With GGA-PBEsol, we obtain for Magnéli phase V5O9 [P-1] (+1.6% biaxial strain in the (001) plane) a magnetization M of 0.50 μB per atom.